Q: What does rVV10 give for triclinic H3F2 (P1)?
A: The average volume per atom is 11.2 Å^3/atom.

Task: estimate the r2SCAN result for cubic TiBa6O8 (Fm-3m).
Answer: density 5.494 g/cm3, mean nearest-neighbour (NN) spacing 2.381 angstrom, a-axis lattice constant 10.65 angstrom and average of the 6 shortest interatomic distances from the Ti site 2.058 angstrom

Task: estimate the r2SCAN result for tetragonal Ag2Mg2Ba (I4/mmm).
Answer: E_form -0.21 eV/atom

Task: estimate the PET-OMat-S (machine-learned potential) result for rhombohedral ReMnSrBa2O8 (R3m).
Answer: average volume per atom 16.9 Å^3/atom